1. fully passivated Si(100)-2×1 with one OH on each dimer atom along one side of the row and one H on each along the other, band of the Si-H stretch of SiH bonded to three Si (one mode per cell) at the reacting site before the step O-H* + HfCl4 → O-HfCl3* + HCl, cell area 1.2 nm²: r2SCAN+rVV10 (remark: not checked against measurements; this method's intensities are noisy on Si and Ge, and weak ones by twofold or more) out-of-plane IR intensity per cell 20 km/mol
2. amorphous SiO2 with 4.1 OH per nm², band of the Si-O stretch of OH bonded to Si (mixed with the motion of the slab's own bonds; 2 modes per cell) at the reacting site after the step O-H* + O-SiMe2(NMe2)* → (O)2SiMe2* + HNMe2 (earlier: SiMe2(NMe2)2 binds at O-H and loses NMe2 as HNMe2), 1.5 nm² cell: r2SCAN+rVV10 (remark: not checked against measurements; one small patch, and a learned potential made the glass; the product may have lower forms) out-of-plane IR intensity per cell 110 km/mol
3. β-Si₃N₄(0001) surface terminated with 6.0 NH₂ and 6.0 NH per nm², band of the symmetric N-C stretch of CH3 bonded to N (mixed with the rock of CH3 bonded to N; 2 modes per cell) at the reacting site after the step N-H* + SiMe2(NMe2)2 → N-SiMe(NMe2)2* + CH4, cell area 1.5 nm²: DFT (PBEsol) (remark: not checked against measurements; the product may have lower forms; rough, from few k-points) IR intensity per cell summed over both in-plane directions 210 km/mol
4. hydroxylated monoclinic HfO2(-111), with 2.3 terminal OH and 2.3 bridging OH per nm², band of the bend of OH bonded to two Hf and Mo (the higher in wavenumber of 2 such; one mode per cell) at the reacting site after the step Mo(CO)6 → Mo(CO)5* + CO, 1.3 nm² cell: rev-vdW-DF2 (remark: not checked against measurements; the product may have lower forms) out-of-plane IR intensity per cell 12 km/mol